Crystal & Space group & Case & Theory & Remark & Result \\
\hline
ordered Cd₀.₅Zn₀.₅S & No. 115 & lattice fixed to that of CdZnSe₂ & DFT (PBE) & - & hole effective mass (harmonic mean over directions) 0.271 m_e \\
In2TeS & P21/m & - & DFT (PBEsol) & doubtful: the gap is so narrow that the bands may be inverted & hole effective mass (harmonic mean over directions) 0.226 m_e \\
ordered Zr₀.₂₅Ti₀.₇₅O₂ & No. 10 & - & GFN1-xTB (tight binding) & - & hole effective mass (harmonic mean over directions) 0.920 m_e \\
GaAlS₃ & No. 9 & biaxially strained by +1.5% in the (001) plane & DFT (r2SCAN) & - & hole effective mass (harmonic mean over directions) 1.483 m_e; strain energy 1.753 meV per atom; avg. in-plane stress (+ = tension) 0.944 GPa \\
Tl₃BiSbCl₉ & No. 156 & - & DFT (PBEsol) & - & hole effective mass (harmonic mean over directions) 0.858 m_e \\
CsInCl₄ & No. 137 & biaxially strained by -2.25% in the (001) plane, cell otherwise fixed & DFT (PBEsol) & doubtful & hole effective mass (harmonic mean over directions) 1.647 m_e \\
ordered NaTa₀.₅Nb₀.₅O₃ & No. 146 & biaxially strained by +2% in the (0001) plane & DFT (PBE) & doubtful & hole effective mass (harmonic mean over directions) 2.683 m_e \\
CuP₂ & No. 14 & +2.4% [010] uniaxial strain & DFT (r2SCAN) & - & hole effective mass (harmonic mean over directions) 0.412 m_e; strain energy 3.692 meV per atom; σ (uniaxial, tension positive) 3.096 GPa \\